When SiH$_4$ on amorphous HfO$_2$ (6.7 F per nm²) (coverage 0.84 per nm², intact) is calculated with r2SCAN+rVV10 (remark: one small patch, and a learned potential made the glass; the surface is metastable, as it has a lower form), the total Bader charge summed over the adsorbate atoms, net of nuclear charge is 0.03 e and the E$_{vac}$(after adsorption) − E$_{vac}$(before adsorption) is -0.24 eV.
We ran rev-vdW-DF2 on O$_2$ adsorbed on CH$_2$CHCHCH$_2$-precovered Ru(0001) with 2.0 CH$_2$CHCHCH$_2$ per nm² (1.02 nm² cell) (remark: an adsorbed state may be short-lived) and found that its q$_{Bader}$(ads) is -0.89 e, its change in surface work function after adsorption is 0.32 eV and its highest harmonic wavenumber of the adsorbate is 637 1/cm.
When Ir(acac)3 adsorbed on bare Ir(111) (coverage 0.63 per nm², intact) is calculated with r2SCAN+rVV10, the total Bader charge summed over the adsorbate atoms, net of nuclear charge is -0.73 e and the Φ(with adsorbate) − Φ(without adsorbate) is -1.79 eV.
We ran r2SCAN+rVV10 on N2 adsorbed on bare AlN(10-10) (coverage 1.08 per nm², intact) and found that its total Bader charge summed over the adsorbate atoms, net of nuclear charge is -0.08 e and its E$_{vac}$(after adsorption) − E$_{vac}$(before adsorption) is -0.36 eV.
When Ta(CH$_3$O)$_4$N(ads) on nitrogen-terminated ε-TaN(10$\bar{1}$1) is calculated with rev-vdW-DF2, the q$_{Bader}$(ads) is -1.28 e, the adsorbate-induced work function change, one adsorbate per 1.96 nm² is -0.42 eV and the highest harmonic wavenumber of the adsorbate is 3046 1/cm.
When octafluorocyclobutane adsorbed on Si(100)-(2×1), with one OH and one H on each dimer, and every OH on the same side of the row (coverage 0.85 per nm², intact) is calculated with r2SCAN+rVV10, the total Bader charge summed over the adsorbate atoms, net of nuclear charge is -0.03 e and the E$_{vac}$(after adsorption) − E$_{vac}$(before adsorption) is 0.02 eV.
When SiH2N(CH3)2 adsorbed on Mo(111) is calculated with rev-vdW-DF2, the q$_{Bader}$(ads) is -0.67 e, the adsorbate-induced work function change, one adsorbate per 1.2 nm² is -0.42 eV and the highest harmonic wavenumber of the adsorbate is 2982 1/cm.
We ran rev-vdW-DF2 on Me-amd adsorbed on Co/Si-terminated CoSi(100) (Me-amd: N,N'-dimethylacetamidinate) and found that its q$_{Bader}$(ads) is -0.65 e, its adsorbate-induced work function change, one adsorbate per 1.17 nm² is -1.08 eV and its highest harmonic wavenumber of the adsorbate is 3075 1/cm.
We ran r2SCAN+rVV10 on HCOOH adsorbate on the (0001) surface of α-quartz SiO$_2$ with a geminal silanol coverage of 9.7 per nm² (coverage 0.70 per nm², intact) and found that its total Bader charge summed over the adsorbate atoms, net of nuclear charge is 0.00 e and its E$_{vac}$(after adsorption) − E$_{vac}$(before adsorption) is -0.53 eV.
When SiHN(CH$_3$)$_2$ adsorbed at the Ni-terminated (100) face of δ-Ni$_2$Si, with axes b < a < c is calculated with rev-vdW-DF2, the q$_{Bader}$(ads) is 0.35 e, the adsorbate-induced work function change, one adsorbate per 1.05 nm² is -0.56 eV and the highest harmonic wavenumber of the adsorbate is 3021 1/cm.
When atomic O adsorbed on hydroxylated α-Al2O3(1-102), with 4.1 terminal OH and 4.1 bridging OH per nm² (coverage 0.82 per nm²) is calculated with r2SCAN+rVV10 (remark: a bond of the surface opens), the total Bader charge summed over the adsorbate atoms, net of nuclear charge is -0.74 e, the E$_{vac}$(after adsorption) − E$_{vac}$(before adsorption) is 0.19 eV and the adsorbate magnetic moment, Hirshfeld spin analysis, magnitude is 0.00 μB.
We ran rev-vdW-DF2 on the CHCHCHCHCHC/Co(0001) adsorption system and found that its q$_{Bader}$(ads) is -1.09 e, its adsorbate-induced work function change, one adsorbate per 0.85 nm² is -0.88 eV and its highest harmonic wavenumber of the adsorbate is 3024 1/cm.